{"formula": "amorphous In-Ga oxide (In:Ga = 3:1)", "case": "In atom (bonded to 5 O; 3.47 Å from the defect) at interstitial H (charge -1; as H on metal; nearest metals Ga at 1.5 Å, Ga at 3.0 Å, In at 3.0 Å, Ga at 3.1 Å and Ga at 3.2 Å)", "xc": "r²SCAN", "remark": "such values missed their lab check, which had only other elements; a learned potential made the glass; usually not the lowest form at this charge", "quadrupole coupling C_Q of ¹¹⁵In [MHz]": -78, "field-gradient asymmetry η": 0.72}
{"formula": "InGaZnO₄ in the amorphous state", "case": "In atom (with a share of the trapped electrons; neighbours O at 2.18, 2.22, 2.25, 2.25 and 2.34 Å; nearest metal In at 3.04 Å; 5.46 Å from the defect) at interstitial H (charge -1; as a hydroxyl; nearest metals Zn at 2.6 Å, Zn at 2.7 Å, In at 2.7 Å, In at 2.9 Å and Zn at 3.4 Å)", "xc": "LAK on r²SCAN geometries", "remark": "such values missed their lab check, which had only other elements; a learned potential made the glass; it may ionize in a larger cell; metals trap two of the electrons, and in HSE06 such forms are almost never as stable as charge +1", "quadrupole coupling C_Q of ¹¹⁵In [MHz]": 162, "field-gradient asymmetry η": 0.35}
{"formula": "In₂O₃ in the amorphous state", "case": "In atom (bonded to 6 O at 2.12 to 2.25 Å), undefected host, quenched structure no. 1", "xc": "LAK on r²SCAN geometries", "remark": "such values missed their lab check, which had only other elements; a learned potential made the glass; the sign means little, as η is near 1", "quadrupole coupling C_Q of ¹¹⁵In [MHz]": -125}
{"formula": "amorphous oxide with a metal composition of In:Ga:Zn = 2:1:2", "case": "In atom (with a share of the trapped electrons; neighbours O at 2.13, 2.13, 2.27, 2.48 and 2.59 Å; nearest metal Zn at 2.86 Å; 4.5 Å from the defect) at interstitial H (charge -1; as a hydroxyl; nearest metals Zn at 2.4 Å, Ga at 2.5 Å, Ga at 2.6 Å, In at 2.8 Å and Ga at 2.8 Å)", "xc": "LAK on r²SCAN geometries", "remark": "such values missed their lab check, which had only other elements; a learned potential made the glass; the structure isn't a minimum in HSE06; it may ionize in a larger cell; metals trap two of the electrons, and in HSE06 such forms are almost never as stable as charge +1; includes a lasting rearrangement of the glass; the sign means little, as η is near 1", "quadrupole coupling C_Q of ¹¹⁵In [MHz]": -207, "field-gradient asymmetry η": 0.91}
{"formula": "amorphous In-Ga-Zn oxide (In:Ga:Zn = 5:1:3)", "case": "In atom (bonded to 6 O; 3.53 Å from the defect) at an O vacancy (charge 0; the missing O was bonded to 3 In and 1 Zn; nearest metals In at 1.7 Å, In at 1.9 Å, Zn at 2.2 Å, In at 2.7 Å and In at 3.5 Å)", "xc": "LAK on r²SCAN geometries", "remark": "such values missed their lab check, which had only other elements; a learned potential made the glass", "quadrupole coupling C_Q of ¹¹⁵In [MHz]": -254}
{"formula": "amorphous In-Ga-Zn oxide (In:Ga:Zn = 2:1:1)", "case": "In atom (bonded to 6 O; to 5 O without the defect; 3.33 Å from the defect) at an O vacancy holding one H (charge -1; as H on metal; the missing O was bonded to 1 Ga and 2 Zn; nearest metals Zn at 1.6 Å, Ga at 1.6 Å, Zn at 2.2 Å, Zn at 2.6 Å and In at 3.3 Å)", "xc": "HSE06 on r²SCAN geometries", "remark": "such values missed their lab check, which had only other elements; a learned potential made the glass; the structure isn't a minimum in HSE06; it may ionize in a larger cell; metals trap two of the electrons, and in HSE06 such forms are almost never as stable as charge +1; the sign means little, as η is near 1", "quadrupole coupling C_Q of ¹¹⁵In [MHz]": -178}
{"formula": "amorphous oxide with a metal composition of In:Ga:Zn = 4:2:3", "case": "In atom (bonded to 6 O; 2.60 Å from the defect) at interstitial H (charge -1; as a hydroxyl; nearest metals Zn at 2.4 Å, In at 2.6 Å, In at 2.6 Å, In at 3.0 Å and In at 3.0 Å)", "xc": "HSE06 on r²SCAN geometries", "remark": "such values missed their lab check, which had only other elements; a learned potential made the glass; it may ionize in a larger cell; metals trap two of the electrons, and in HSE06 such forms are almost never as stable as charge +1; includes a lasting rearrangement of the glass", "quadrupole coupling C_Q of ¹¹⁵In [MHz]": 259}
{"formula": "amorphous In-Ga-Zn oxide (In:Ga:Zn = 4:1:1)", "case": "In atom (bonded to 5 O and 1 H; to 6 O without the defect; 2.32 Å from the defect) at an O vacancy holding one H (charge +1; as H on metal; the missing O was bonded to 2 In and 2 Ga; nearest metals Ga at 1.8 Å, Ga at 2.0 Å, In at 2.3 Å, In at 2.4 Å and Ga at 3.4 Å)", "xc": "r²SCAN", "remark": "such values missed their lab check, which had only other elements; a learned potential made the glass", "quadrupole coupling C_Q of ¹¹⁵In [MHz]": 128, "field-gradient asymmetry η": 0.37}